Σ11 (113) symmetric tilt grain boundary about the [1-10] axis in fluorite CoSi2, with Mo substituting for Co, 1.07 solute atoms/nm² by DFT (PBEsol) (remark: not checked against measurements) => segregation energy from the same sort of site in bulk CoSi2 (negative if bound) at the most stable site -2.14 eV